Calculated properties

We ran r2SCAN+SOC on $\mathrm{V_{Al}}$[0] (next to 11 Al and 1 In) in InAl$_{8}$ [#139] (supercell size: 27 atoms) (remark: doubtful) and found that its D(E) averaged from about 0.4 eV below to about 0.4 eV above E$_{F}$ is 0.356 states/eV per atom.
We ran HSE on $\mathrm{Cd_{Zn}}$ in Lu$_{2}$ZnO$_{4}$ [#12] (1 of 4 replaced) and found that its unit-cell parameter a is 13.32 angstrom, its unit-cell edge length b is 3.465 angstrom, its unit-cell parameter c is 9.772 angstrom, its ⟨d$_{NN}$⟩ (dopant site, 2-fold coordination) is 2.007 angstrom and its relative change in volume per atom is 1.100 %.
We ran GGA-PBEsol on $\mathrm{Hf_{W}}$ (next to 8 W) in NbW$_{3}$Mo$_{2}$ [#123] (1 of 12 replaced) and found that its energy of substitution is -0.05 eV.
When Bi$_{2}$InSe$_{4}$I [#12] is calculated with Hartree-Fock, the calculated width of the largest electronic gap close to E$_{F}$ is 7.288 eV and the calculated gap between the highest occupied and lowest unoccupied levels is 7.288 eV.